Simulation summary

At the DFT-PBEsol level, Sr2AgZn [Amm2] shows a volume of 30.2 Å³/atom.
At the vdW-DF3-opt1 level, Ba4CaSc3Sb4 [I-42m, No. 121] shows a volume of 32.5 Å³/atom.